Task: estimate the r²SCAN+U result for Cu2Cd3(PO4)4 (space group P1).
Answer: mass per unit volume 4.33 g/cm^3 and energy above the convex hull of competing phases 94 meV per atom

Task: estimate the DFT-r2SCAN result for Sc2InTe (space group R-3m).
Answer: mass per unit volume 5.46 g/cm^3, energy above the convex hull of competing phases 129 meV per atom, cohesive energy E_c 4.00 eV/atom and total DOS at the Fermi energy 0.47 per eV per atom

Q: What does DFT-r2SCAN give for K2CdO2 (space group Pbcn)?
A: The mass per unit volume is 3.88 g/cm^3, the energy above the convex hull of competing phases is -22 meV per atom and the cohesive energy E_c is 2.99 eV/atom.

Q: What does DFT-r2SCAN give for Cd4ZnS5 (space group Cmc2_1)?
A: The mass per unit volume is 4.66 g/cm^3, the energy above the convex hull of competing phases is 5 meV per atom and the cohesive energy E_c is 2.89 eV/atom.

Task: estimate the r²SCAN+rVV10 result for Ti3Zn2O (space group P4_132).
Answer: mass per unit volume 6.17 g/cm^3, energy above the convex hull of competing phases -8 meV per atom, cohesive energy E_c 4.67 eV/atom and total DOS at the Fermi energy 0.70 per eV per atom

Task: estimate the DFT-r2SCAN result for cubic calcium difluoride.
Answer: mass per unit volume 3.22 g/cm^3, energy above the convex hull of competing phases -1359 meV per atom and cohesive energy E_c 5.53 eV/atom
When it is measured, the density is 3.18 g/cm³ (cubic, 293 K) and the cohesive energy is 1548 kJ/mol.

Q: What does DFT-r2SCAN give for AgCdInPo3 (space group Cm)?
A: The mass per unit volume is 7.05 g/cm^3, the energy above the convex hull of competing phases is 24 meV per atom, the cohesive energy E_c is 2.39 eV/atom and the total DOS at the Fermi energy is 0.01 per eV per atom.

Q: What does DFT-r2SCAN give for MgSb2 (space group I4_122)?
A: The mass per unit volume is 4.74 g/cm^3, the energy above the convex hull of competing phases is 28 meV per atom and the cohesive energy E_c is 2.53 eV/atom.

Q: What does DFT-r2SCAN give for beta-trilithium tantalate?
A: The mass per unit volume is 5.93 g/cm^3, the energy above the convex hull of competing phases is -26 meV per atom and the cohesive energy E_c is 5.72 eV/atom.

Task: estimate the DFT-r2SCAN result for Sc2IrO6 (space group P321).
Answer: mass per unit volume 5.97 g/cm^3, energy above the convex hull of competing phases 25 meV per atom and cohesive energy E_c 6.02 eV/atom

Task: estimate the DFT-r2SCAN result for Mg3Hg2Se5 (space group I-4m2).
Answer: mass per unit volume 5.24 g/cm^3, energy above the convex hull of competing phases 13 meV per atom and cohesive energy E_c 2.84 eV/atom

Task: estimate the r²SCAN+rVV10 result for Sc2BiTe (space group R-3m).
Answer: mass per unit volume 6.81 g/cm^3, energy above the convex hull of competing phases 41 meV per atom, cohesive energy E_c 4.46 eV/atom and total DOS at the Fermi energy 0.54 per eV per atom

Task: estimate the DFT-r2SCAN result for SiPN3 (space group Pmn2_1).
Answer: mass per unit volume 3.01 g/cm^3, energy above the convex hull of competing phases 61 meV per atom and cohesive energy E_c 5.25 eV/atom

Task: estimate the DFT-r2SCAN result for La9In3C2 (space group P-3m1).
Answer: mass per unit volume 6.38 g/cm^3, energy above the convex hull of competing phases -21 meV per atom, cohesive energy E_c 4.61 eV/atom and total DOS at the Fermi energy 0.53 per eV per atom

Task: estimate the DFT-r2SCAN result for Ta4GaSi (space group I422).
Answer: mass per unit volume 13.88 g/cm^3, energy above the convex hull of competing phases 25 meV per atom, cohesive energy E_c 7.01 eV/atom and total DOS at the Fermi energy 0.48 per eV per atom

Task: estimate the DFT-r2SCAN result for La4Ir6O19 (space group I23).
Answer: mass per unit volume 8.98 g/cm^3, energy above the convex hull of competing phases 19 meV per atom and cohesive energy E_c 5.78 eV/atom